* Ga2STe2, sheet, on the lattice of Sb2STe2: PBE+D3(BJ) (remark: doubtful) E<sub>vac</sub> − E<sub>F</sub> 6.04 eV